Within r2SCAN + T-matrix and Boltzmann transport, a vanadium-for-gallium substitution in β-Ga<sub>2</sub>O<sub>3</sub> (octahedrally coordinated Ga site, charge state +2, 1×10²⁰ defects per cm³, relaxation time approximation at 300 K, excluding scattering by free carriers) (remark: this method missed its lab check on dopants that give free carriers; the defect's scattering is probably a little low; the change in the bonds probably reaches beyond the atoms calculated) is found to have a phonon frequency (below which 50% of the heat is carried) of 2.0 THz and a phonon mean free path (below which 50% of the heat is carried) of 79 nm.
A Cr<sub>Ge</sub> center in Ge (defect conc. 1E20/cm³, zero charge, 2 unpaired e⁻, temp. 300 K, relaxation-time approx.) was studied in HSE06 (partly with r2SCAN force constants) + T-matrix and Boltzmann transport (remark: the same calculation in r2SCAN missed its lab check; leaves out scattering by the defect's spin or reorientation; from a small supercell, whose images affect the defect strongly), where its phonon frequency (below which 50% of the heat is carried) equals 1.1 THz and its phonon mean free path (below which 50% of the heat is carried) equals 650 nm.
A La<sub>Al</sub> center in B3 AlP (1e20 neutral defects per cm³ at 300 K, in the relaxation time approximation) was studied in PBEsol (partly with r2SCAN force constants) + T-matrix and Boltzmann transport (remark: the same calculation in r2SCAN missed its lab check; from a small supercell, whose images affect the defect strongly), where its phonon frequency (below which 50% of the heat is carried) equals 3.8 THz and its phonon mean free path (below which 50% of the heat is carried) equals 69 nm.
Within r2SCAN + T-matrix and Boltzmann transport, an Ir<sub>Ga</sub> center in AsGa (q = +1, 1 unpaired spin, defect density 1e20 cm⁻³, RTA at 300 K without phonon-carrier scattering) (remark: this method missed its lab check on dopants that give free carriers; the defect's scattering is probably a little low; leaves out scattering by the defect's spin or reorientation; rough, as its electronic state depends on the k-points) is found to have a phonon frequency (below which 50% of the heat is carried) of 2.3 THz and a phonon mean free path (below which 50% of the heat is carried) of 60 nm.
Within r2SCAN + T-matrix and Boltzmann transport, interstitial Fe in wurtzite AlN [P63mc] (charge +3, 1 unpaired electron, no free-carrier scattering, 1e20 defects/cm³, 300 K, relaxation-time approximation) (remark: this method missed its lab check on dopants that give free carriers; the defect's scattering is probably a little low; leaves out scattering by the defect's spin or reorientation) is found to have a phonon frequency (below which 50% of the heat is carried) of 3.2 THz and a phonon mean free path (below which 50% of the heat is carried) of 600 nm.
A Fe<sub>C</sub> center in 4H-CSi (4H polytype, quasi-cubic (k) C site, charge +1, 1 unpaired electron, Fe relaxed off the site, like an interstitial beside a vacancy, no free-carrier scattering, 1e20 defects/cm³, 300 K, relaxation-time approximation) was studied in PBEsol (partly with r2SCAN force constants) + T-matrix and Boltzmann transport (remark: the same calculation in r2SCAN missed its lab check on dopants that give free carriers; the defect's scattering is probably a little low; leaves out scattering by the defect's spin or reorientation; may not be converged in the phonon mesh; from a small supercell, whose images affect the defect strongly), where its phonon frequency (below which 50% of the heat is carried) equals 2.0 THz and its phonon mean free path (below which 50% of the heat is carried) equals 1200 nm.
Within PBEsol (partly with r2SCAN force constants) + T-matrix and Boltzmann transport, a Ti<sub>B</sub> center in cubic AsB [#216] (relaxation time approximation at 300 K, 1 × 10²⁰ defects per cm³ in the -1 charge state, 2 unpaired spins each, titanium displaced to an interstitial-like position next to its vacated site, excluding scattering by free carriers) (remark: the same calculation in r2SCAN missed its lab check on dopants that give free carriers; leaves out scattering by the defect's spin or reorientation; from a small supercell, whose images affect the defect strongly; sensitive to a small gap between the defect's levels) is found to have a phonon frequency (below which 50% of the heat is carried) of 1.2 THz and a phonon mean free path (below which 50% of the heat is carried) of 2700 nm.
Within HSE06 (partly with r2SCAN force constants) + T-matrix and Boltzmann transport, a vanadium-for-silicon substitution in β-N<sub>4</sub>Si<sub>3</sub> (defect charge +1, conc. 1E20 cm-3, temp. 300 K, relaxation-time approx., w/o free-carrier scattering) (remark: the same calculation in r2SCAN missed its lab check on dopants that give free carriers; the defect's scattering is probably a little low; this method makes the pure crystal's conductivity far too high) is found to have a phonon frequency (below which 50% of the heat is carried) of 3.8 THz and a phonon mean free path (below which 50% of the heat is carried) of 350 nm.
A Se<sub>Si</sub> center in Si (1e20 neutral defects per cm³ at 300 K, in the relaxation time approximation) was studied in PBEsol (partly with r2SCAN force constants) + T-matrix and Boltzmann transport (remark: the same calculation in r2SCAN missed its lab check; rough, as its electronic state depends on the k-points; the force constants are rough; sensitive to a small gap between the defect's levels), where its phonon frequency (below which 50% of the heat is carried) equals 1.3 THz and its phonon mean free path (below which 50% of the heat is carried) equals 1500 nm.